## B2 ScRu
AM05 results
elastic Debye temperature: 364.1 K

## tetragonal germanium disulfide (I-42d)
GGA-PBEsol results
elastic Debye temperature: 241.6 K
measured: GeS2 (amorphous): Debye temperature 170 K (low-temperature limit)